Simulation summary

1. KRbAl2Te4 (P2/m): r2SCAN+D3(BJ) static dielectric constant κ 10
2. Sc2TaPt3 (Immm): r²SCAN cell volume per atom 18 Å3/atom
3. Se (P3121), +0.75% shear strain between [11-20] and [0001]: rev-vdW-DF2 E_strained − E_unstrained 0.145 meV atom⁻¹, shear stress τ 0.253 GPa
4. Al2CS (P-4m2): LDA calculated lowest direct bandgap 1.348 eV